Computed values

| formula | system | functional | remark | Bader electron transfer from the defect to the electrode | nearest W-W distance spanning the vacancy [Å] |
|---|---|---|---|---|---|
| an O vacancy in a stack of monoclinic HfO2(010) between W(110) electrodes | 1.3 Å from the electrode's outer plane at interface 2, at a site bonded to 1 Hf + 3 W, 9.4×10¹³ per cm² | r²SCAN | one site in one model | 0.96 | 2.71 |